DFT results

compound  case  functional  remark  transition-state energy relative to the separated reactants [eV]  activation energy from the adsorbed state [eV]
a-SiO2 slab with 4.1 surface OH per nm²  reaction O-H* + MoO2Cl2 → O-MoO2Cl* + HCl at a full inhibitor layer of 1,3-diisopropylimidazol-2-ylidene (bound by IiPr + H* → C9H17N2*; 0.7 per nm²), A = 1.45 nm² per cell  HSE06-D3(BJ)//r2SCAN+rVV10  not checked against measurements; from a constrained structure, not a true saddle; one patch of a glass that a learned potential made; the slab has a lower form  -0.66  0.99